Calculated properties

- a single Bi adatom on Mo(110), with half a layer of O in threefold hollows (2×1), unreacted with the surface: r2SCAN+rVV10 (remark: this method missed its lab check) single-atom adsorption strength relative to the gas-phase atom (higher = more strongly bound) 2.92 eV
- amorphous Ga-Zn oxide (Ga:Zn = 1:1), Zn atom (bonded to 4 O at 1.88 to 2.28 Å), defect-free, quenched sample 4: r2SCAN meta-GGA (remark: such values missed their lab check; a learned potential made the glass) ⁶⁷Zn quadrupole coupling constant (C_Q) 35.3 MHz, ηQ 0.35
- IrO2 (P42/mnm), interstitial N, N takes a site of O and pushes that atom out, under 1 bar of N2, if no compound forms: r2SCAN meta-GGA (remark: not checked against measurements) log10 of the equilibrium concentration of dissolved N in atoms per host atom at 100 °C -59.8, log10 of the equilibrium concentration of dissolved N in atoms per host atom at 400 °C -35.2, log10 of the equilibrium concentration of dissolved N in atoms per host atom at 800 °C -23.8
- Pca2₁ ZrO₂ with Zn on 3.12% and W on 3.12% of the cation sites, zero stress, single Zr₃₀ZnWO₆₄ SQS, lowest-energy unconstrained switching path found, 32 f.u. reversed: DFT-LDA (remark: not checked against measurements) polarization reversal barrier 20.1 meV per formula unit
- third transition state in the aqueous cleavage of the Si-Si bond of SiH(OSiH3)(SiH3)-SiH3 (a cluster model of silicon's native oxide) by OH⁻ with N(CH3)4⁺, 3 further explicit waters, etchant at 1 mol/L, its parts already together, associative path; at this point: H transfer: B3LYP-D4/C-PCM distance between the central Si and the leaving Si 4.069 Å, magnitude of the unstable-mode frequency 850 cm^-1
- SiO₂ on (112̄0) 4H-SiC, Si vacancy with added 2 H (charge 0; 2.1 Å into the 4H-SiC from the interface; nearest its centre are H at 0.8 Å, H at 0.9 Å and C at 1.8 Å) in a stack: PBEsol on HSE06 geometries (remark: atoms' shifts narrowly missed their lab check; one small model of the interface) initial-state contribution to the defect-induced C 1s binding-energy shift of an atom 3.7 Å from the defect's center -0.03 eV
- dissociation of adsorbed HBr into adsorbed Br and H on Si-terminated NbSi₂(101̄2) precovered with 6.5 Br per nm², lateral cell area: 1.53 nm²: harmonic transition-state theory on RPBE//rev-vdW-DF2 (remark: the surface itself rearranges) log10 of the forward rate constant in s⁻¹ at 200 °C 1.2, log10 of the forward rate constant in s⁻¹ at 300 °C 3.1, log10 of the forward rate constant in s⁻¹ at 400 °C 4.5, base-10 logarithm of the per-site reverse rate constant in s⁻¹ at 300 °C and unit coverages 3.4, log10 of the reactive uptake coefficient at 300 °C, excluding site blocking by the layer -11.9
- In₂O₃ (amorphous), O atom (of a hydroxyl; neighbours In at 2.23 Å (which has 6 O), In at 2.38 Å (5 O), In at 2.59 Å (5 O); H at 0.986 Å; 0.99 Å from the defect) at interstitial H (charge -1; as a hydroxyl; nearest metals In at 2.5 Å, In at 2.6 Å, In at 2.8 Å, In at 2.9 Å and In at 3.0 Å): r2SCAN meta-GGA (remark: such values missed their lab check; a learned potential made the glass; it may ionize in a larger cell; metals trap two of the electrons, and in HSE06 such forms are almost never as stable as charge +1; includes a lasting rearrangement of the glass) ¹⁷O QCC (C_Q) -5.12 MHz, ηQ 0.41
- N_O near the a-Al₂O₃/a-InGaZnO₄ interface, 0.6 Å deep in the a-InGaZnO₄ layer measured from interface 2, bonded to 1 Al, 1 Ga and 1 In: HSE06 hybrid DFT (remark: one site in one model) total spin magnetisation in charge state +1 0.00 Bohr magnetons, nearest-neighbor distance of the N atom, to O, charge state +1 1.545 Å, net atomic charge on the N atom from IAO population analysis, charge state +1 -0.60 e
- 4H-silicon carbide (P6₃mc, #186), pair made of an O interstitial and a Si antisite on the C site, polytype: 4H, site: C (k), charge: +1, electron spin: 1/2, defect point group: ~C1: r2SCAN on HSE06 geometries (remark: this charge is never the stable one) total spin population on the C atoms 0.28 electrons, total spin population on the O atoms 0.08 electrons, total spin population on the Si atoms 0.64 electrons
- amorphous oxide with a metal composition of In:Ga:Zn = 3:2:1, O atom (of a hydroxyl; neighbours In at 2.26 Å (which has 6 O), In at 2.28 Å (7 O), In at 2.39 Å (6 O), In at 2.54 Å (6 O); H at 0.981 Å; 0.98 Å from the defect) at interstitial H (charge +1; as a hydroxyl; nearest metals In at 2.6 Å, In at 2.7 Å, In at 2.7 Å, Ga at 2.8 Å and In at 3.0 Å): HSE06 ΔSCF on r2SCAN geometries (remark: a learned potential made the glass; without the cell's charged background, about 0.2 eV higher per unit of positive charge) core-electron binding energy shift ΔCEBE of O 1s from the O mean in the defect-free film 1.20 eV
- Pt growth on Pt(111) by thermal ALD, half-cycle A: Pt(CH₂CHCH₂)₂, half-cycle B: O₃, doses: 10 Pa for 2 s then 100 Pa for 10 s, with 5 s purges: a mean-field microkinetic model on r2SCAN+rVV10//rev-vdW-DF2 (worse than guessing on published processes) (remark: this model missed its lab check; the precursor already loosens a ligand as it lands; the model has no sink for the precursor's carbon, so any that stays limits growth; saturation is unsure, as dense layers rebuild the surface; near this end, growth that counts as self-limited may still rise with the dose) ALD window lower temperature limit, 50–400 °C scan 400 °C